Relaxed structures from a DFT study of the aqueous cleavage of the Si-N bond of SiF3-N(CH3)2 (a cluster model of SiCN) by OH⁻; 3 further explicit waters

They can include metastable forms and fragments. Learned potentials proposed many of the starting structures.

The reactants' complex (2 C, 3 F, 13 H, 1 N, 4 O and 1 Si atoms, charge -1, singlet), relaxed in B3LYP-D4 in a continuum of water:
24
pbc="F F F"
C 0.634 -1.092 2.536
N -0.138 -0.965 1.291
C -1.538 -0.57 1.498
Si 0.352 -1.768 -0.089
F 0.201 -3.36 -0.09
F 1.9 -1.535 -0.375
F -0.473 -1.284 -1.358
O -2.029 1.772 -1.586
O 0.546 2.03 -1.919
O 1.496 0.155 -3.461
O 1.082 1.82 0.641
H 0.202 -1.866 3.194
H 0.625 -0.131 3.075
H 1.679 -1.355 2.322
H -2.07 -1.307 2.125
H -2.064 -0.482 0.538
H -1.573 0.409 2.002
H -2.125 1.52 -0.656
H 0.763 2.91 -2.259
H -1.026 1.889 -1.718
H 0.866 -0.574 -3.367
H 1.124 0.894 -2.866
H 0.894 1.922 -0.35
H 0.673 0.968 0.873

The products' complex (2 C, 3 F, 13 H, 1 N, 4 O and 1 Si atoms, charge -1, singlet), relaxed in B3LYP-D4 in a continuum of water:
24
pbc="F F F"
C 1.505 -1.057 0.944
N 0.383 -1.815 0.391
C 0.732 -2.584 -0.803
Si -2.013 1.12 0.659
F -1.64 0.146 2.031
F -2.463 2.142 -0.627
F -3.61 0.969 1.05
O 0.969 3.123 -0.474
O -1.343 0.037 -0.397
O 0.351 1.027 -2.265
O -1.124 2.395 1.309
H 1.823 -0.291 0.218
H 2.38 -1.695 1.175
H 1.189 -0.545 1.864
H -0.139 -3.167 -1.138
H 1.017 -1.894 -1.613
H 1.578 -3.278 -0.633
H 0.256 2.94 0.175
H -0.756 -0.713 -0.009
H -0.304 0.641 -1.625
H 0.847 2.423 -1.152
H 1.047 0.356 -2.337
H -0.706 2.169 2.152
H 0.019 -2.447 1.106

An intermediate (2 C, 3 F, 13 H, 1 N, 4 O and 1 Si atoms, charge -1, singlet), relaxed in B3LYP-D4 in a continuum of water:
24
pbc="F F F"
C -1.98 0.756 0.136
N -0.776 0.068 0.621
C -1.152 -1.192 1.279
Si 0.609 0.989 1.191
F 1.504 -0.455 1.549
F 0.707 1.358 2.798
F -0.114 2.497 0.914
O 0.032 -0.938 -1.855
O 2.184 -2.184 -0.539
O 0.931 1.663 -2.517
O 1.846 1.463 0.146
H -2.59 0.045 -0.447
H -1.72 1.595 -0.519
H -2.609 1.139 0.961
H -1.742 -1.814 0.584
H -0.267 -1.761 1.58
H -1.776 -1.014 2.176
H -0.735 -1.42 -2.197
H 2.04 -1.661 0.273
H 1.463 -1.868 -1.124
H 1.295 1.748 -1.61
H 0.548 0.761 -2.499
H 2.552 0.806 0.059
H -0.25 -0.581 -0.961

An intermediate (2 C, 3 F, 13 H, 1 N, 4 O and 1 Si atoms, charge -1, singlet), relaxed in B3LYP-D4 in a continuum of water:
24
pbc="F F F"
C 0.79 1.666 0.337
N 0.539 0.499 1.213
C 1.44 0.526 2.388
Si 0.474 -1.285 0.194
F 2.061 -0.98 -0.116
F 0.664 -2.847 -0.437
F 0.126 -1.926 1.669
O -2.681 0.775 0.073
O -0.155 0.479 -3.043
O -2.197 -2.447 -2.143
O -0.697 -0.769 -0.749
H 1.805 1.595 -0.075
H 0.702 2.599 0.913
H 0.065 1.673 -0.483
H 1.188 -0.297 3.067
H 1.343 1.484 2.922
H 2.478 0.412 2.048
H -1.917 0.204 -0.238
H -0.335 0.027 -2.171
H 0.282 1.308 -2.801
H -2.353 1.682 -0.008
H -1.612 -3.122 -2.516
H -1.592 -1.85 -1.611
H -0.418 0.596 1.566

An intermediate (2 C, 3 F, 13 H, 1 N, 4 O and 1 Si atoms, charge -1, singlet), relaxed in B3LYP-D4 in a continuum of water:
24
pbc="F F F"
C -0.289 -0.264 1.449
N 0.53 0.613 0.576
C 1.784 0.997 1.272
Si -0.489 2.139 -0.213
F -0.698 2.633 1.34
F 0.911 2.519 -0.979
F -1.182 3.583 -0.742
O -1.275 -1.174 -1.702
O -1.562 1.188 -0.955
O -1.285 -3.345 -0.208
O 1.313 -1.038 -1.754
H -0.536 0.273 2.374
H 0.279 -1.172 1.701
H -1.213 -0.547 0.935
H 1.544 1.618 2.145
H 2.428 1.561 0.588
H 2.313 0.093 1.608
H -1.712 -1.281 -2.558
H -1.431 0.173 -1.243
H 0.822 0.041 -0.236
H -0.9 -3.053 0.631
H -1.305 -2.513 -0.78
H 1.649 -1.889 -1.437
H 0.304 -1.156 -1.813
